{"formula": "GeSc2Te4", "case": "As substituting for Te (6-fold site) in a sheet, 1 in 16", "xc": "DFT-PBEsol", "cell parameter a [angstrom]": 4.060, "geometric thickness (center to center of the outermost atoms) [angstrom]": 10.37, "average nearest-neighbor distance at the 6-coordinate dopant site [angstrom]": 2.792, "ΔA_atom/A_atom [%]": -2.397}
{"formula": "InGa3O6", "sg": "Cm, monoclinic", "case": "F-for-O substitution (F(O)) (site 6 of 6), 1/18 substitution", "xc": "DFT-r2SCAN", "cell parameter a [angstrom]": 12.58, "unit-cell parameter b [angstrom]": 3.163, "c [angstrom]": 6.007, "average nearest-neighbor distance at the 3-coordinate dopant site [angstrom]": 2.122, "relative change in mean atomic volume [%]": 2.136}
{"formula": "SnGe3", "sg": "R3m, rhombohedral", "xc": "WC", "density of states N(E) averaged over approximately E_F ± 0.4 eV [states/eV per atom]": 0.071}
{"formula": "Na8CdSb3", "sg": "P-6, hexagonal", "case": "distant pair", "xc": "DFT-PBE", "remark": "doubtful: it includes the strain energy of another functional's geometry", "energy change ΔE on forming the pair from isolated defects [eV]": 0.000}
{"formula": "M'-lutetium tantalate", "xc": "DFT-PBEsol", "enthalpy of formation [eV atom⁻¹]": -3.40}
{"formula": "MoSSe", "case": "freestanding sheet, biaxial strain ε_∥ = +1%", "xc": "DFT-HSE06", "remark": "doubtful", "electron affinity [eV]": 3.63}
{"formula": "In2AlAs3(100) slab", "sg": "Imm2, orthorhombic", "case": "8.4 Å thick layer", "xc": "DFT-PBEsol", "ionization energy [eV]": 5.08}
{"formula": "Al2SeS", "sg": "P-6m2, hexagonal", "case": "neutral Al-on-Se antisite defect (Al(Se)), calculated in a cell of 32 atoms", "xc": "PBE+D3(BJ)", "mean radial displacement of the defect's first coordination shell (positive outward) [angstrom]": 0.337, "largest displacement of a host atom [angstrom]": 0.414}
{"formula": "CuIn2O4", "sg": "I41/amd, tetragonal", "case": "neutral In vacancy (V(In)), vs. pure elements, 28 atoms/cell", "xc": "PET-OMat-S (machine-learned potential)", "defect formation energy [eV]": 5.76}
{"formula": "Hf2TaNbC4", "sg": "C2/m, monoclinic", "case": "Y-for-Hf substitution (Y(Hf)) (site 3 of 3), 25% Y-doped", "xc": "DFT-PBE", "density of states N(E) averaged over approximately E_F ± 0.4 eV [states/eV per atom]": 0.280}
{"formula": "InGaSe2", "sg": "Cm", "case": "sheet, 2 layers", "xc": "DFT-r2SCAN", "reciprocal of the direction-averaged inverse hole effective mass [m_0]": 2.657}
{"formula": "TaTi3Zn2Si2", "sg": "Fmm2, orthorhombic", "xc": "DFT-PBEsol", "density [g/cc]": 7.268, "average distance from each atom to its closest neighbor [angstrom]": 2.717, "cell parameter a [angstrom]": 5.502, "unit-cell parameter b [angstrom]": 7.731, "c [angstrom]": 10.99, "mean bond length at the Ti site for 12-fold coordination [angstrom]": 2.742}
{"formula": "Ga2AlPAs2(010) slab", "sg": "Cm, monoclinic", "case": "4.0 Å thick layer", "xc": "PBEsol+D3(BJ)", "calculated minimum direct band gap [eV]": 1.936}
{"formula": "1T-nickel ditelluride(11-20) slab", "sg": "P-3m1, trigonal", "case": "9.7 Å thick layer", "xc": "DFT-r2SCAN", "density of states N(E) averaged over approximately E_F ± 0.2 eV [states/eV per atom]": 0.501}
{"formula": "WMo2C3", "sg": "Cm", "xc": "DFT-PBEsol", "Θ_D (elastic) [K]": 746.6}
{"formula": "CdO (cadmium oxide)", "case": "film with its surfaces parallel to the (001) planes, ca. 7 Å thick, outermost cadmium exchanged for copper", "xc": "DFT-PBEsol", "density of states N(E) averaged over approximately E_F ± 0.2 eV [states/eV per atom]": 0.827, "spin polarisation near the Fermi level [%]": -20.47, "maximum atom-resolved spin moment [μB]": 0.326}
{"formula": "AuIn2(111) slab", "sg": "Fm-3m, cubic", "case": "11.3 Å thick layer", "xc": "DFT-PBEsol", "average distance from each atom to its closest neighbor [angstrom]": 2.836, "height difference between the highest and lowest nuclei in the film [angstrom]": 9.537, "smallest interatomic separation [angstrom]": 2.833}
{"formula": "Pd3Pt5Se8", "sg": "P1, triclinic", "xc": "PET-OMat-S (machine-learned potential)", "atomic volume [Å³/atom]": 20.4}
{"formula": "MnSnGe(100) slab", "sg": "P4/nmm, tetragonal", "case": "10.8 Å thick layer", "xc": "SevenNet-0 (machine-learned potential)", "remark": "not the ground state", "surface energy per unit area [J/m2]": 0.52}
{"formula": "NbN (niobium nitride)", "sg": "I41md, tetragonal", "case": "(110) slab, 17.5 Å thick layer", "xc": "DFT-PBE", "calculated minimum direct band gap [eV]": 0.269}
{"formula": "MgAg6Cl8", "sg": "I4/mmm, tetragonal", "case": "Se-for-Cl substitution (Se(Cl)) (6-fold site), 1/16 substitution", "xc": "DFT-PBEsol", "cell parameter a [angstrom]": 7.655, "c [angstrom]": 10.89, "average nearest-neighbor distance at the 6-coordinate dopant site [angstrom]": 2.655, "relative change in mean atomic volume [%]": 0.000}
{"formula": "B11 TiAg(110) slab", "sg": "P4/nmm, tetragonal", "case": "6.1 Å thick layer", "xc": "DFT-PBEsol", "average distance from each atom to its closest neighbor [angstrom]": 2.767, "height difference between the highest and lowest nuclei in the film [angstrom]": 4.079, "smallest interatomic separation [angstrom]": 2.710}
{"formula": "CuI (copper(I) iodide)", "sg": "P3m1, trigonal", "case": "freestanding sheet, thickness of 3 layers", "xc": "DFT-r2SCAN", "electron affinity [eV]": 2.75, "experiment": "CuI (F-43m): electron affinity 3 eV"}
{"formula": "Zn4SeS3", "sg": "P-43m, cubic", "xc": "revPBE", "remark": "doubtful: it includes the strain energy of another functional's geometry", "ΔE_mix vs. F-43m ZnS and F-43m ZnSe [meV/atom]": 8.068}